Calculated properties

the reaction (CH3)2NNH2* → N(CH3)2* + NH2* on Ru(0001) precovered with 1.3 dmbd per nm² (1.59 nm² cell, dmbd: 2,3-dimethylbutadiene) was studied in rev-vdW-DF2, where its N-N distance in the transition state (breaking bond) equals 1.85 Å, its magnitude of the transition state's imaginary frequency (rigid slab) equals 405 cm-1, its net Bader charge on the adsorbate in the transition state equals -0.11 e and its zero-point correction to the forward barrier equals -0.09 eV.